Simulation summary

theta-Ni2Si (P63/mmc), (11-24) surface, no spin | DFT (r2SCAN) | surface energy per unit area 2.00 J/m^2
Ta2Te3 (C2/m) | HSE06 with spin-orbit coupling | theoretical energy band gap 0.00 eV
Ba3(BO3)2 (R-3c) | DFT (r2SCAN) | density 4.98 g/cm³ | E_hull (compound itself excluded from the hull) 7 meV/atom | cohesive energy of the solid 6.25 eV/atom
2H-PbI2 (P-3m1), (10-13) surface | r²SCAN+rVV10 | surface energy per unit area 0.21 J/m^2
Mn3Al2B2 (Cmmm) | PBEsol+DMFT at 600 K with a fixed double counting, paramagnetic | charge gap of the paramagnetic DMFT solution 0.0 eV | largest DMFT instantaneous local moment m_inst along the spin quantisation axis 2.70 μ_B | largest PM-state long-lived site magnetic moment along one axis calculated with DMFT 2.20 μ_B
Mg2GaSbO6 (R3) | DFT (r2SCAN) | formation energy from the elements -2.29 eV/atom
BiInTe (Pnma) | HSE06 with spin-orbit coupling | minimum direct gap minus fundamental gap from HSE06 with spin-orbit coupling 0.02 eV | SOC-induced band gap narrowing (HSE06) 0.61 eV
B4C (Cm) | derived from r²SCAN and from AFQMC on cohesion (with the RPA's size correction) | E_coh/V (AFQMC) 0.891 eV/Å³
GaSI (Pnnm) | derived from G0W0 with the Bethe-Salpeter equation (from r²SCAN) and from G0W0 from r²SCAN | S_1 exciton binding energy normalized to the lowest direct G₀W₀ bandgap 10.1 %
TiCo7 (Fm-3m), (100) surface | DFT (r2SCAN) | surface energy per unit area 2.44 J/m^2
BaSn2Br6 (P-31m) | diffusion Monte Carlo on cohesion (with LDA's fixed nodes) | DMC cohesive energy 3.22 eV/atom
LuPdGa (P-62m) | DFT (r2SCAN) | formation energy from the elements -0.90 eV/atom